crystal	symmetry	case	theory	remark	calculated smallest direct gap [eV]
GeSi5(11-20) surface	P3m1, No. 156	3.9 Å film, hydrogen-capped	HSEsol	-	2.793
InN4Sc2Y(100) surface	I-4m2, No. 119	11.6 Å film	HSEsol	-	1.933
BiSbSeTe2	R3m, No. 160	-	HSE06@PBE	doubtful: the gap is so narrow that the bands may be crossed or inverted	0.044
InGaPAs	Cm	(010) surface, 10.2 Å film	HSE06@PBE	-	1.767